DFT results

r2SCAN, of the electrons alone, at long wavelengths gives Si28B4C31 (P-43m) a refractive index of 2.552 and a birefringence of 0.000. r2SCAN predicts that the (100) surface of ZnSb2O4 (P42/mbc) has a surface energy of 0.37 J/m². r2SCAN+rVV10 predicts that monoclinic barium pernitride (BaN2) (C2/c) has a largest atomic moment of 0.21 μB, a magnetisation of 0.00 T, a size of the spin polarisation at Fermi level of 0.00 % and a lead of parallel spins over the best other order of -23.7 meV per magnetic atom. r2SCAN gives tetragonal Co4Be17Al3 (P-4m2) a volume of 8.6 Å³ per atom. r2SCAN predicts that orthorhombic vanadium disilicide (VSi2) (F222) has a density of 4.74 g/cm³, an energy above competing phases of 29 meV/atom, a cohesive energy of 5.10 eV/atom and a states at Fermi level of 0.48 per eV per atom. Experiment gives VSi2 (hexagonal, P6222) a density of 4.5 g/cm³. r2SCAN gives tetragonal La4O5Te (I-4m2) a magnetic moment of 0.00 μB per atom. r2SCAN+U predicts that the rhombohedral PbBiFeTiO6(02-21) surface (R3) has a surface energy of 0.80 J/m². r2SCAN predicts that monoclinic NaAg7Ta8O24 (Pm) has a shear modulus of 68 GPa and a Young's modulus of 181 GPa. r2SCAN gives the orthorhombic Pt5Zn4Ga(011) surface (Pmmm) a work function of 5.01 eV. r2SCAN gives cubic Ag3Ge2Si3P6 (I-43m) a density of 4.60 g/cm³, an energy above competing phases of -35 meV/atom and a cohesive energy of 3.77 eV/atom. G0W0@r2SCAN, with spin-orbit coupling where it matters, at 300 K predicts that Ga7AlSb4As4 (Pm) has a density-of-states mass of the holes by G0W0 of 0.38 mₑ. r2SCAN predicts that rhombohedral GaRh3O6 (R-3) has a density of 7.59 g/cm³, an energy above competing phases of 38 meV/atom and a cohesive energy of 4.78 eV/atom. r2SCAN+rVV10 predicts that trigonal Ge3TeSe2 (P-3m1) has a density of 5.52 g/cm³, an energy above competing phases of 20 meV/atom, a cohesive energy of 3.51 eV/atom and a states at Fermi level of 0.08 per eV per atom. HSE06 predicts that NiAs-type MgS (P63/mmc) has a magnetic moment of 0.00 μB per atom. r2SCAN predicts that orthorhombic BeGeO3 (Aem2) has an electronic permittivity by r2SCAN of 2.85. optB86b-vdW predicts that orthorhombic Nd2SbTe5 (Amm2) has a density of 7.02 g/cm³, an energy above competing phases of 52 meV/atom and a states at Fermi level of 0.43 per eV per atom. PBEsol predicts that the orthorhombic TaNiB2(001) surface (Pnma) (spin polarization neglected) has a surface energy of 2.84 J/m². r2SCAN predicts that the rhombohedral Ca6La6ScAl12Hf6SbO48(10-11) surface (R-3) (remark: perhaps lowered by a distortion) has a surface energy of 1.54 J/m². r2SCAN+rVV10 gives POF3 (P-3m1) a density of 1.41 g/cm³, an energy above competing phases of 58 meV/atom and a cohesive energy of 4.40 eV/atom. Experiment gives POF3 (phase not stated) a density of 1.7 g/cm³ (at the melting point). r2SCAN predicts that Ra2HgSn (Amm2) has a magnetic moment of 0.00 μB per atom. r2SCAN predicts that ZrNbN2 (I41/amd) has a density of 7.74 g/cm³, a cohesive energy of 6.93 eV/atom and a states at Fermi level of 0.434 per eV per atom. r2SCAN+rVV10 predicts that chalcopyrite CuBS2 has a magnetic moment of 0.00 μB per atom. r2SCAN+rVV10 gives cubic Sr6Sn2NF (Fm-3m) a lattice thermal conductivity along a at 300 K by the Boltzmann equation in r2SCAN of 1.72 W/(m K), a lattice thermal conductivity along b at 300 K by the Boltzmann equation in r2SCAN of 1.72 W/(m K), a lattice thermal conductivity along c at 300 K by the Boltzmann equation in r2SCAN of 1.72 W/(m K), a free path beyond which half of the heat is carried at 300 K by the Boltzmann equation in r2SCAN of 6.3 nm, a mean lattice thermal conductivity with one isotope of each element at 300 K by the Boltzmann equation in r2SCAN of 1.72 W/(m K) and a share of the heat-carrying phonons' scattering that is by four-phonon collisions at 300 K by the Boltzmann equation in r2SCAN of 15.3 %. r2SCAN predicts that cubic LiTaIrIn (F-43m) has a magnetic moment of 0.00 μB per atom.